{"formula": "NaTaO3/PbGeO3 grown on LaAlO3(001)", "xc": "a dielectric-dependent hybrid with spin–orbit coupling", "valence band lineup (first layer measured from the second layer) [eV]": -1.384, "calculated bandgap of the first layer [eV]": 4.474, "calculated bandgap of the second layer [eV]": 0.870}
{"formula": "RbLuO2 (10-11) on top of AgAlSe2 (110)", "xc": "r²SCAN+rVV10 with HSE06 band edges", "valence band lineup (film measured from the substrate) [eV]": -1.13, "conduction band lineup (film measured from the substrate) [eV]": 1.73}
{"formula": "HfSi2/6H-SiC (0001) stack", "xc": "r²SCAN with HSE06 band edges", "remark": "this method failed its lab check", "Φ_Bn [eV]": 1.08, "Φ_Bp [eV]": 1.83}
{"formula": "a-Y0.8Si0.2O1.6/1L-MoSe2 interface", "xc": "r²SCAN with hybrid band edges", "remark": "a learned potential made the glass; this method failed its lab check", "conduction band lineup (insulator measured from the semiconductor) [eV]": 2.972, "valence band lineup (semiconductor measured from the insulator) [eV]": 1.50}
{"formula": "SiGe (110) covered by PrPt2 (110)", "xc": "r²SCAN+rVV10", "shortest interatomic distance across the interface [Å]": 2.33, "interface dipole Δ [eV]": -1.35}
{"formula": "film of AuSn4 (001) on Ca2SnO4 (010)", "xc": "r²SCAN+rVV10 with HSE06 band edges", "remark": "this method failed a lab check: a barrier's change between two metals on one substrate", "Φ_Bn [eV]": 1.60, "Φ_Bp [eV]": 2.88}
{"formula": "Pd3Sn/ZnO (10-10) stack", "xc": "DFT (r2SCAN)", "areal energy density of the interface [J m⁻²]": 1.42}
{"formula": "film of TaO2 (110) on KSmS2 (0001)", "xc": "r²SCAN+rVV10 with HSE06 band edges", "remark": "this method failed a lab check: a barrier's change between two metals on one substrate; 4f levels left out", "Φ_Bn [eV]": 2.82, "Φ_Bp [eV]": 0.28}
{"formula": "crystalline TaVC2 on amorphous HfO2 with 2 O/nm² between them", "xc": "DFT (r2SCAN)", "remark": "a learned potential made the glass; this method failed its lab check", "effective gate work function φ_m,eff [eV]": 4.800}
{"formula": "F-43m ZnS(110) on Fd-3m Si(110)", "xc": "r²SCAN+rVV10 with dielectric-dependent hybrid r²SCAN band edges", "remark": "this method missed its lab check", "conduction band lineup (film measured from the substrate) [eV]": 0.91}
{"formula": "BeTe (110) covered by CdTe (110)", "xc": "r²SCAN+rVV10", "work of interfacial separation [J m⁻²]": 0.09, "shortest interatomic distance across the interface [Å]": 2.59, "interface dipole Δ [eV]": -0.16}
{"formula": "P63/mmc V2GaC(10-10) on Fm-3m SrSe(100)", "xc": "r²SCAN+rVV10 with HSE06 band edges", "remark": "this method failed a lab check: a barrier's change between two metals on one substrate", "Φ_Bn [eV]": 0.95, "Φ_Bp [eV]": 1.99}
{"formula": "Te dissolved in Mo at 500 K", "xc": "DFT (r2SCAN)", "free energy of grain boundary segregation [eV]": -1.384, "solute segregation energy at the strongest trapping site [eV]": -1.791, "excess volume per solute atom [Å³]": 3.856}
{"formula": "Si0.8125Ge0.15625Sn0.03125/Si grown on Si(001)", "xc": "HSE06 with spin–orbit coupling", "conduction band lineup (second layer measured from the first layer) [eV]": -0.033, "valence band lineup (first layer measured from the second layer) [eV]": 0.297, "calculated bandgap of the first layer [eV]": 0.858, "calculated bandgap of the second layer [eV]": 1.123}
{"formula": "MoSi2 (001) with a Ti (0001) overlayer", "xc": "r²SCAN+rVV10", "remark": "this method failed its lab check", "work of separation (WoS) [J m⁻²]": 4.67, "work of adhesion (limited to the metal's work of cohesion) [J m⁻²]": 4.67}
{"formula": "InSb (110) on top of CdTe (110)", "xc": "r²SCAN+rVV10 with HSE06 band edges", "remark": "this method missed its lab check", "conduction band lineup (film measured from the substrate) [eV]": -0.47}